{"compound": "Mg2Ga2O5", "space_group": "P21/m, monoclinic", "method": "r2SCAN", "calculated least direct gap [eV]": 3.62}